TaAlCo3Ni in R3m by EAM (force field) -> compression modulus 161 GPa
TiTaFeCo in F4̄3m, cubic, -1% biaxial strain parallel to (001) by LDA (remark: doubtful) -> V/N 12.8 Å³/atom
Zr₅Ni₄Al in P4/m, tetragonal, uniaxially strained by +1.6% along [110] by AM05 -> electronic density of states near the Fermi level (within about 0.2 eV) 0.709 states/eV per atom
AgCu2AsTe4 in I-42m by r2SCAN -> calculated band gap 0.00 eV
SnMnS₃ in P2₁/m, monoclinic, lattice fixed to that of CoMnS₃ by PBEsol -> calculated band gap 0.00 eV
C2H4O2SSe in Pc, at 4.5 GPa by RS-DDH -> calculated band gap 4.97 eV
RaCr₂Bi₂ in I4/mmm, tetragonal, at a pressure of 2 GPa by PBEsol -> total magnetic moment per atom 0.00 μ_B/atom
AuSi₄Sb₂ in C2/m, monoclinic, -1% biaxial strain parallel to (001) by PBEsol -> V/N 20.9 Å³/atom